First-principles data

Crystal; Symmetry; System; Functional; Remark; Result
BaLuP2O8; P-3m1; -; PBEsol; -; electronic DOS in a window of about ±0.4 eV centered on the Fermi energy 0.764 states/eV per atom
CoZn; P4/mmm; -; MS-PBEl; doubtful: it relaxed to a cell whose proportions differ from the given one's by over 8%; "electronic DOS in a window of about ±0.2 eV centered on the Fermi energy 0.582 states/eV per atom; average band velocity magnitude at EF 4.154 10⁵ m/s; spin polarization near EF -56.71 %; maximum atom-resolved spin moment 1.665 μB"
Cs₂HI; P4/mbm; -; MS2; -; calculated E_gap 3.39 eV
PtSn₂; I4/mcm; -; BEEF-vdW; -; electronic DOS in a window of about ±0.2 eV centered on the Fermi energy 0.487 states/eV per atom
ditantalum silicide; I4/mcm; uniaxial strain ε = +2.4% along [110]; vdW-DF3-opt1; -; "electronic DOS in a window of about ±0.2 eV centered on the Fermi energy 0.577 states/eV per atom; strain energy per atom 7.967 meV per atom; axial stress under uniaxial loading (tensile positive) 6.747 GPa"
Ti₂TaAl₃; Cmmm; uniaxial strain ε = -2.4% along [100]; PBEsol; -; calculated E_gap 0.00 eV
C₉H₇P₃; P-1; -; HSE06+D3(BJ); -; calculated E_gap 1.62 eV
Ti₂Cu₃Ni; Cmmm; -; HSE06; -; calculated E_gap 0.00 eV